Calculated properties

zircon VGdO4, migration of the gadolinium vacancy, ion charge: 3, path: the easiest
functional: HSE06 on a learned potential's paths
barrier height for migration: 2.37 eV

Cu2ScGaO4 (P-3m1), Ga vacancy, in the growth that favours it most
functional: r2SCAN with HSE06 band edges
E_form (EF at midgap): 2.80 eV

Au2GdSi2 (001) surface (I4/mmm), terminated by half a layer of Gd over Si
functional: r2SCAN
outward displacement of the outermost Gd atoms relative to the slab centre: -0.40 Å

AuOF (R-3), Tm on Au's site
functional: HSE06
remark: 4f levels left out
trap level Et − Ev (+/0): 0.59 eV
donor ionization energy (+/0): 2.64 eV